crystal & method & remark & result \\
\hline
BiTaO$_4$(010)/HfO$_2$(011) (Pbca) junction & r²SCAN+rVV10 & - & work of separation 1.44 J m-2; closest atomic contact across the interface 2.04 angstrom; interface dipole -1.13 eV \\
Ce(001) on TiAl-ended Ti3AlC(001) (antiperovskite structure) & r²SCAN+rVV10 & - & work of separation 2.34 J m-2; adhesion work (no more than twice the surface energy of the metal) 2.34 J m-2; wetting angle 53.3 deg; film–substrate separation 2.46 angstrom \\
Co$_2$MnSi(110)/ThTe(110) junction, fit 2 & r²SCAN+rVV10 & - & work of separation 2.44 J m-2; closest atomic contact across the interface 2.70 angstrom; work function of Co$_2$MnSi minus that of ThTe 2.17 eV \\
P42/n Zr3Si(100) on I4/m Hf5Te4(100) & r²SCAN+rVV10 & - & work of separation 1.89 J m-2; closest atomic contact across the interface 2.63 angstrom; work function of Zr$_3$Si minus that of Hf$_5$Te$_4$ 0.248 eV \\
GaSb(100)/ZnAl$_2$Te$_4$(001) junction, fit 2 & r²SCAN+rVV10 & - & work of separation 1.29 J m-2; closest atomic contact across the interface 2.62 angstrom; interface dipole -0.386 eV \\
RuO$_2$(101)/Sr$_2$ZnN$_2$(110) junction & r²SCAN+rVV10 & this method failed a lab check: work of separation & work of separation 1.67 J m-2 \\
HfIr$_3$(100)/BaPd(111) junction & r²SCAN+rVV10 & - & work of separation 2.63 J m-2; closest atomic contact across the interface 2.63 angstrom; work function of HfIr$_3$ minus that of BaPd 2.50 eV \\
Ta(100)/ZnCO$_3$(10-14) junction & r²SCAN+rVV10 & this method failed a lab check: work of separation & work of separation 1.45 J m-2 \\
Ni(111) coating on La$_2$SiO$_5$(100) & r²SCAN+rVV10 & this method failed a lab check: a work of adhesion's change between two substrates & work of separation 1.19 J m-2; adhesion work (no more than twice the surface energy of the metal) 1.19 J m-2; wetting angle 121 deg \\
Pd(100)/ThSiO$_4$(110) junction, fit 2 & r²SCAN+rVV10 & this method failed a lab check: work of separation & work of separation 1.21 J m-2 \\
R-3c Zr3O(0001) on Im-3m Nb(111), fit 3 & r²SCAN+rVV10 & - & work of separation 3.73 J m-2; closest atomic contact across the interface 2.67 angstrom; work function of Zr$_3$O minus that of Nb 0.583 eV \\
Pd$_2$B(110)/cubic TaN(100) junction, fit 2 & r²SCAN+rVV10 & - & work of separation 2.18 J m-2; closest atomic contact across the interface 2.13 angstrom; work function of Pd$_2$B minus that of TaN 1.30 eV \\
Fm-3m CaSe(100) on R-3m Sb2Te2Se(0001) & r²SCAN+rVV10 & - & work of separation 0.307 J m-2; closest atomic contact across the interface 3.48 angstrom; interface dipole -0.293 eV \\
Ag(110)/Sc$_2$O$_3$(110) junction & r²SCAN+rVV10 & this method failed a lab check: work of separation & work of separation 0.902 J m-2 \\
Al(111)/ZrGeO$_4$(001) junction & r²SCAN+rVV10 & this method failed a lab check: work of separation & work of separation 1.03 J m-2 \\
SrHg(111)/Sb$_2$Te(0001) junction & r²SCAN+rVV10 & - & work of separation 1.71 J m-2; closest atomic contact across the interface 2.92 angstrom; work function of SrHg minus that of Sb$_2$Te -1.83 eV \\